{"formula": "the reaction SiH2I2* → SiHI2* + H* on Si-terminated Mo3Si(110) precovered with 5.9 I per nm²", "case": "1.35 nm² cell", "xc": "r2SCAN+rVV10//rev-vdW-DF2", "remark": "the same calculation in rev-vdW-DF2 missed its lab check on clean surfaces' barriers; the layer rearranges into a higher form than its reference, and a lower one may exist", "reaction barrier measured from the adsorbed reactant [eV]": 1.14, "reverse activation barrier from the separately adsorbed products [eV]": 0.43}
{"formula": "elementary step Si3H8* → SiH3SiHSiH3* + H* on CoSi(100) (Co/Si termination, PF3 precoverage 4.3 nm⁻²)", "case": "simulation cell of 1.17 nm² in the surface plane", "xc": "RPBE//rev-vdW-DF2", "remark": "further bonds break past the saddle", "reaction barrier measured from the adsorbed reactant [eV]": 1.89, "apparent activation barrier, referenced to the gas-phase reactant [eV]": 1.97}
{"formula": "HCO(ads) → CO(ads) + H(ads) on RuAl(110) with mixed Al/Ru termination", "xc": "RPBE//rev-vdW-DF2", "reaction barrier measured from the adsorbed reactant [eV]": 0.44}
{"formula": "reaction Hf(CH3O)(MeCp)2(NH2)* → Hf(CH3OH)(MeCp)2(NH)* on Hf/N-terminated HfN(100)", "xc": "rev-vdW-DF2", "remark": "this method missed its lab check; the barrier may be far too high, as the path may not begin at the reactant's lowest pose", "reaction barrier measured from the adsorbed reactant [eV]": 2.96}
{"formula": "SiH3N(CH3)2(ads) → SiH2N(CH3)2(ads) + H(ads) on Si-terminated TaSi2(10-12), CH3-precovered at 7.9 nm⁻²", "case": "simulation cell of 1.53 nm² in the surface plane", "xc": "rev-vdW-DF2", "remark": "this method missed its lab check on clean surfaces' barriers; the surface itself rearranges; an adsorbed state may be short-lived; it may split as it lands; the layer has a lower arrangement that the search missed", "reaction barrier measured from the adsorbed reactant [eV]": 0.83}
{"formula": "N2O(ads) → N2(ads) + O(ads) on Ru(0001) with 1.3 nm⁻² of preadsorbed 2,4-dimethylpentadienyl", "case": "1.59 nm² cell, dmpd: 2,4-dimethylpentadienyl", "xc": "rev-vdW-DF2", "remark": "this method missed its lab check on clean surfaces' barriers", "reaction barrier measured from the adsorbed reactant [eV]": 0.14, "reverse activation barrier from the separately adsorbed products [eV]": 2.67, "apparent activation barrier, referenced to the gas-phase reactant [eV]": -1.36}
{"formula": "reaction Rh(EtCp)(CO)2* → Rh(cyclo[C(CHCH3)CHCHCHCH])(CO)2* + H* on Rh(111) precovered with 5.7 NH per nm²", "case": "simulation cell of 1.57 nm² in the surface plane", "xc": "RPBE//rev-vdW-DF2", "reaction barrier measured from the adsorbed reactant [eV]": 1.18, "apparent activation barrier, referenced to the gas-phase reactant [eV]": 1.03, "TS energy shift, covered minus clean surface, gas-referenced [eV]": 1.55}
{"formula": "the reaction SiH3N(CH3)2* → N(CH3)2* + SiH3* on Si-terminated PtSi(011) (axes b < a < c) precovered with 3.8 PF3 per nm²", "case": "1.58 nm² cell", "xc": "RPBE//rev-vdW-DF2", "remark": "the layer rearranges into a lower form than its reference; the barrier may be far too high, as the path may not begin at the reactant's lowest pose; counts from the reactant's rearranged layer; the top may be too high, as its layer is in a higher form than the reactant's; the reactant is unbound in this method, so this means little", "reaction barrier measured from the adsorbed reactant [eV]": 0.94}
{"formula": "reaction IrCl(CO)3* → IrCl(CO)2* + CO* on Si-terminated IrSi(011) (axes b < a < c) precovered with 7.6 CH3 per nm²", "case": "simulation cell of 1.57 nm² in the surface plane", "xc": "r2SCAN+rVV10//rev-vdW-DF2", "remark": "the same calculation in rev-vdW-DF2 missed its lab check on clean surfaces' barriers; an adsorbed state may be short-lived; the layer rearranges into a higher form than its reference, and a lower one may exist", "reaction barrier measured from the adsorbed reactant [eV]": 0.49}
{"formula": "the reaction (CH3)3CNH2* → (CH3)3CNH* + H* on Mo(110) precovered with 2.3 (EtCp) per nm²", "case": "1.75 nm² cell", "xc": "rev-vdW-DF2", "remark": "this method missed its lab check on clean surfaces' barriers", "reaction barrier measured from the adsorbed reactant [eV]": 0.74}
{"formula": "the reaction Al(CH3CH(CH2)CH3)2Cl* → Al(CH3CH(CH2)CH3)2* + Cl* on Al-terminated NiAl(100)", "xc": "rev-vdW-DF2", "remark": "this method missed its lab check", "reaction barrier measured from the adsorbed reactant [eV]": 0.23, "apparent activation barrier, referenced to the gas-phase reactant [eV]": -2.03}
{"formula": "the reaction HCHO* → HCO* + H* on Si/Ti-terminated Ti5Si3(0001)", "xc": "r2SCAN+rVV10//rev-vdW-DF2", "remark": "the same calculation in rev-vdW-DF2 missed its lab check; run without spin, with rev-vdW-DF2's change with spin added; the program warned about an electronic state", "reaction barrier measured from the adsorbed reactant [eV]": 0.90, "apparent activation barrier, referenced to the gas-phase reactant [eV]": -2.50}